DFT results

With PBEsol, we obtain for VSnS$_4$ (P2$_1$/c, monoclinic) a bulk elastic modulus of 59 GPa.